Simulation summary

Crystal; Case; Functional; Remark; Adsorption energy, negative when adsorption is favourable [eV]
imidazole adsorbed on amorphous SiO2 with 4.1 Si-CH3 per nm²; coverage 0.69 per nm², intact; RPBE-D3//r²SCAN+rVV10; "not checked against measurements; one small patch, and a learned potential made the glass"; -0.66